{"formula": "LuZn2Ga", "sg": "Cmcm", "xc": "PET-OMat-S (machine-learned potential)", "energy of formation [eV/atom]": -0.42}
{"formula": "Mn2Pd3Ag4Au2", "sg": "C2/m", "case": "ISPIN = 1", "xc": "AM05", "density of states within about 0.4 eV of the Fermi level [states/eV per atom]": 1.538}
{"formula": "Sn2S3Se", "sg": "C2/m", "case": "ε_biax = -1% in the (001) plane", "xc": "rev-vdW-DF2", "remark": "doubtful", "mean electron mass [m_e]": 0.34}
{"formula": "Sc5Pt4Zn", "sg": "P4/mmm", "xc": "MACE-MPA-0 (machine-learned potential)", "bulk modulus [GPa]": 116}
{"formula": "Ni2AuCuIn8", "sg": "P422", "case": "under +2.25% shear between [001] and [110]", "xc": "HSE06", "computed band gap [eV]": 0.00}
{"formula": "Zr2Ni4GaSb", "sg": "P-3m1", "case": "+2% axial strain in the [1-100] direction", "xc": "HSE06", "density of states within about 0.2 eV of the Fermi level [states/eV per atom]": 0.417, "energy relative to the unstrained cell [meV/atom]": 3.451, "uniaxial stress, positive in tension [GPa]": 3.688}
{"formula": "CaReF6", "sg": "R-3", "case": "-0.8% axial strain in the [0001] direction", "xc": "SevenNet-0 (machine-learned potential)", "remark": "doubtful", "volume [Å³/atom]": 19.2}
{"formula": "Pb5SnZnSe7", "sg": "R3m", "xc": "PBEsol", "remark": "doubtful: this method may have relaxed the cell to another structure than the given one", "computed band gap [eV]": 0.00}
{"formula": "Sr2VO3", "sg": "C2/m", "xc": "LDA", "largest spin moment on one atom [μB]": 2.171}
{"formula": "TaSe2", "sg": "R-3m", "xc": "HSEsol", "computed band gap [eV]": 0.00, "experimental value": "TaSe2 (2H, P63/mmc): band gap 0 eV (a metal, no gap)"}
{"formula": "NaBrF2", "sg": "R-3m", "case": "at 5 GPa", "xc": "HSE06", "change in volume [%]": -12.70}
{"formula": "Ca2MgO3", "sg": "P-3m1", "xc": "RPA@r2SCAN", "remark": "doubtful: it includes the strain energy of another functional's geometry", "energy of formation [eV/atom]": -3.10}
{"formula": "VCr4Mo2", "sg": "R-3m", "xc": "LDA", "density of states within about 0.2 eV of the Fermi level [states/eV per atom]": 0.616}
{"formula": "Ta2IrCo3Ni2", "sg": "Cmmm", "xc": "r2SCAN", "density [g/cm³]": 14.13, "mean distance to the nearest neighbour [Å]": 2.549, "lattice constant a [Å]": 7.246, "lattice constant b [Å]": 7.406, "lattice constant c [Å]": 3.716, "mean distance from the Ir site to its 12 nearest neighbours [Å]": 2.627}
{"formula": "Tl2CdPbS4", "sg": "I-42m", "xc": "r2SCAN", "energy of formation [eV/atom]": -0.43}
{"formula": "Ba3As2Bi", "sg": "P-62m", "xc": "PET-OMat-S+D3(BJ) (machine-learned potential)", "bulk modulus [GPa]": 31}
{"formula": "Ir3Pb7", "sg": "Im-3m", "xc": "SevenNet-l3i5 (machine-learned potential)", "remark": "without LO-TO splitting", "top optical phonon [cm-1]": 116}
{"formula": "Fe5CoNi2", "sg": "I4/mmm", "case": "ε_biax = -2% in the (001) plane", "xc": "MEAM (force field)", "volume [Å³/atom]": 11.4}
{"formula": "MnCoFe2", "sg": "P4/mmm", "case": "-0.75% axial strain in the [001] direction", "xc": "PBEsol+DMFT", "computed band gap [eV]": 0.00}
{"formula": "RaIrPdSe6", "sg": "P-6m2", "xc": "r2SCAN", "remark": "doubtful: the cell's symmetry or starting geometry may have kept it from a lower structure", "density of states within about 0.2 eV of the Fermi level [states/eV per atom]": 0.499}
{"formula": "InMnVF6", "sg": "P312", "case": "-2.4% axial strain in the [11-20] direction", "xc": "r2SCAN", "computed band gap [eV]": 0.93}
{"formula": "Hf5Ga4", "sg": "P63/mcm", "xc": "PBEsol", "remark": "without LO-TO splitting", "top optical phonon [cm-1]": 237}
{"formula": "CoIn8", "sg": "P-62m", "xc": "LDA", "remark": "doubtful: it includes the strain energy of another functional's geometry", "energy of formation [eV/atom]": 0.03}
{"formula": "HoAs2O4Cl", "sg": "P4/mmm", "xc": "r2SCAN", "net moment [μB/atom]": 0.50}
{"formula": "K2TeI2Br2", "sg": "Amm2", "xc": "PET-OMAD-S (machine-learned potential)", "energy of formation [eV/atom]": -1.10}
{"formula": "AgLi2LaBi2", "sg": "P-3m1", "case": "lattice fixed to that of NaLi2LaBi2", "xc": "M08-HX", "computed smallest direct gap [eV]": 3.227}
{"formula": "Hg7S2Te5", "sg": "R3m", "xc": "PBEsol", "volume [Å³/atom]": 31.9}
{"formula": "Pt5RuZn4", "sg": "P4/mmm", "xc": "r2SCAN", "density [g/cm³]": 15.35, "mean distance to the nearest neighbour [Å]": 2.664, "lattice constant a [Å]": 3.202, "lattice constant c [Å]": 14.11, "mean distance from the Ru site to its 14 nearest neighbours [Å]": 2.829}
{"formula": "TaWNbC3", "sg": "P3m1", "xc": "r2SCAN", "computed band gap [eV]": 0.00}
{"formula": "Rb2SrCaAsP", "sg": "Pm", "case": "+1.5% uniaxial strain along [100]", "xc": "PBEsol", "volume [Å³/atom]": 35.4}
{"formula": "Ir8Pt", "sg": "I4/mmm", "xc": "r2SCAN", "density [g/cm³]": 22.32, "mean distance to the nearest neighbour [Å]": 2.687, "lattice constant a [Å]": 8.180, "lattice constant c [Å]": 3.853, "mean distance from the Pt site to its 12 nearest neighbours [Å]": 2.750}
{"formula": "RhCu4Al5", "sg": "C2/m", "case": "+4.5% equibiaxial strain in (010), other strain components zero", "xc": "HISS", "computed band gap [eV]": 0.00}